YIrZn4 in F-43m, neutral Ir vacancy, 24-atom cell by DFT-HSE06 => theoretical gap between filled and empty levels 0.000 eV